Task: estimate the r2SCAN meta-GGA result for Cd substituting for Ag in KAgF6 (R-3m) (1 in 4) (remark: doubtful: two programs disagree under PBEsol).
Answer: energy of substitution 0.4 eV

Q: What does r²SCAN+D3(BJ) give for selenium-site phosphorus (PSe) (3-fold site) in CuLaSe$_2$ (P2$_1$/c) (1 out of 16) (remark: doubtful: it includes the strain energy of another functional's geometry)?
A: The energy of substitution is 1.7 eV.

Task: estimate the HSE06 hybrid DFT result for F substituting for B in Ba2Pd6BAs (R-3m) (1 in 4).
Answer: energy of substitution -1.7 eV

Task: estimate the DFT (PBEsol) result for niobium-site zirconium (ZrNb) (site 2 of 2) in Ir$_2$Nb$_5$Ta (P-4m2) (1 out of 20).
Answer: energy of substitution -0.1 eV

Task: estimate the r2SCAN meta-GGA result for sulfur-site oxygen (OS) (site 4 of 4) in K$_4$P$_2$PdS$_8$ (P-1) (1 out of 16).
Answer: energy of substitution -1.7 eV

Task: estimate the vdW-DF-cx result for germanium-site aluminum (AlGe) (site 1 of 2) in As$_3$CuGe$_2$ (Cc) (1 out of 12) (remark: doubtful: it includes the strain energy of another functional's geometry).
Answer: energy of substitution -0.7 eV

Q: What does r2SCAN meta-GGA give for indium-site manganese (Mn$_\text{In}$) (site 2 of 2) in monoclinic indium vanadate (C2/m) (1 out of 4)?
A: The energy of substitution is 0.0 eV.

Q: What does HSE06 hybrid DFT give for fluorine-site oxygen (OF) (1-fold site) in cesium tetrafluoroantimonate(III) (C2) (1 out of 16)?
A: The energy of substitution is 2.7 eV.

Task: estimate the PET-OMat-S (machine-learned potential) result for magnesium-site calcium (CaMg) in chalcopyrite magnesium silicon arsenide (I-42d) (1 out of 16).
Answer: energy of substitution -0.4 eV

Q: What does DFT (PBEsol) give for Na substituting for K in K2LiAlH6 (Fm-3m) (1 in 8)?
A: The energy of substitution is 0.4 eV.

Q: What does PET-MAD-S 1.6 (machine-learned potential) give for sulfur-site bromine (BrS) in S$_2$Sc$_3$Te$_2$ (P-1) (1 out of 10)?
A: The energy of substitution is 1.3 eV.

Q: What does DFT (PBEsol) give for sulfur-site nitrogen (NS) in Ba$_3$SSe$_2$ (P-3m1) (1 out of 4)?
A: The energy of substitution is 4.9 eV.